1. Cs3PO3S [P21/m]: r²SCAN formation energy -2.11 eV/atom
2. La2Zn3GaAl4 [P-4m2]: r²SCAN formation energy -0.51 eV/atom
3. Nb3WMo6 [P21/m]: r²SCAN formation energy -0.10 eV/atom
4. elpasolite Rb2KCrF6: r2SCAN+U formation energy -3.13 eV/atom
5. Na2In(CO3)(PO4) [P21/m]: r²SCAN formation energy -2.09 eV/atom
6. La6Sn2TeSe3 [C2/m]: r2SCAN+rVV10 formation energy -1.76 eV/atom
7. Cs2Al2GeSi [P4mm]: r²SCAN formation energy -0.18 eV/atom
8. Rb2KTlF4 [P2/m]: r²SCAN formation energy -2.62 eV/atom
9. CsInF4 [Pbcm]: r²SCAN formation energy -2.94 eV/atom
10. C2H9B3Cl2N4 [P-1]: r2SCAN+rVV10 formation energy -0.64 eV/atom
11. LuNi4As2 [P42/mnm]: r²SCAN formation energy -0.62 eV/atom
12. Cu7Au [Fm-3m]: r²SCAN formation energy 0.00 eV/atom
13. Sr2NpO5 [C2/c]: r2SCAN+U formation energy -3.26 eV/atom
14. ZrPd2In2 [Pmmn]: r²SCAN formation energy -0.62 eV/atom
15. Hf2ZrIr9 [P4/mmm]: r²SCAN formation energy -0.83 eV/atom
16. SiB6 (silicon hexaboride) [R-3m]: r²SCAN formation energy 0.05 eV/atom; vs experiment: SiB6 (phase not stated): formation enthalpy -117 kJ/mol
17. TaWB3 [Cmcm]: r²SCAN formation energy -0.57 eV/atom
18. Cs2NaP7 [P21/c]: r2SCAN+rVV10 formation energy -0.52 eV/atom
19. Ti5Sn2As2 [Cmce]: r²SCAN formation energy -0.66 eV/atom
20. K2Sc2SnO6 [C2/m]: r²SCAN formation energy -2.73 eV/atom
21. InIr2O6 [P21/m]: r²SCAN formation energy -1.06 eV/atom
22. Ti6TaSn [Amm2]: r²SCAN formation energy -0.07 eV/atom
23. C13H14Br2 [P-1]: r2SCAN+rVV10 formation energy 0.18 eV/atom
24. MnFe3(PO4)4 [Pm]: r2SCAN+U formation energy -2.23 eV/atom
25. ZrCu3Zn9 [C2/m]: r²SCAN formation energy -0.20 eV/atom
26. VMnCo4Si2 [R-3m]: r²SCAN formation energy -0.49 eV/atom
27. ScRhAl [Imma]: r²SCAN formation energy -0.93 eV/atom
28. GdNiAl2 [Cmcm]: r²SCAN formation energy -0.64 eV/atom
29. La3Co7Zn2 [R-3m]: r²SCAN formation energy -0.02 eV/atom
30. Mo3Mn [Pm-3n]: r²SCAN formation energy 0.06 eV/atom
31. LiAcCu2As2 [P-3m1]: r²SCAN formation energy -0.81 eV/atom
32. VW5Cr4 [P4/mmm]: r²SCAN formation energy 0.09 eV/atom